compound; functional; remark; result
tetragonal CuInS2 (110)/tetragonal InGaP2 (100) [zincblende (110)] stack; r²SCAN+rVV10 with HSE06 band edges; not checked against measurements; "valence band offset (CuInS2 relative to InGaP2) -0.11 eV; conduction band offset (CuInS2 relative to InGaP2) -0.70 eV"
rhombohedral MoS2 (0001)/orthorhombic PbO (100) stack; r²SCAN+rVV10 with HSE06 band edges; -; "valence band offset (MoS2 relative to PbO) 0.07 eV; conduction band offset (MoS2 relative to PbO) -1.41 eV"
VGe2 on diamond(111); DFT (r2SCAN); -; interface energy per unit area 2.52 J/m^2
F-43m ZnTe(100) on Pbcn Rh2S3(100); r²SCAN+rVV10 with HSE06 band edges; -; "valence band offset (ZnTe relative to Rh2S3) 0.01 eV; conduction band offset (ZnTe relative to Rh2S3) 0.90 eV"